First-principles data

Within r²SCAN, a chemically disordered alloy of Sr$_3$Al$_2$SnSi (Immm, #71) is found to have a mixing energy of 7.8 meV per atom, a regular-solution interaction parameter of 0.110 eV per shared site, a density of 3.67 g/cm³ and a relative volume deviation from Vegard's law of 0.1 %.